Q: What does DFT (r2SCAN) give for the (100) facet of TiMo2Al2 in P4/mbm (6.7 Å thin film)?
A: The mean distance to the nearest neighbour is 2.553 Å, the distance between the film's outermost nuclei is 5.487 Å and the shortest distance between two atoms is 2.509 Å.